Simulation summary

Formula	Space group	Case	Method	Remark	Result
V₁₃Cu₃	No. 123	-	SCAN	-	density of states within about 0.4 eV of the Fermi energy 1.171 states/eV per atom
W₃Mo₅N₈	No. 187	-2.25% biaxial strain in the (0001) plane	PBEsol	-	density of states within about 0.4 eV of the Fermi energy 0.387 states/eV per atom; E(ε) − E(0) 26.06 meV per atom; avg. in-plane stress (+ = tension) -19.06 GPa
cubic spinel CuRh₂O₄	-	-	r²SCAN	doubtful	density of states within about 0.4 eV of the Fermi energy 0.578 states/eV per atom; spin polarization around the Fermi energy -54.16 %
ScTaAg2Ga2	Pmc21	-	r²SCAN+rVV10	-	density of states within about 0.4 eV of the Fermi energy 0.366 states/eV per atom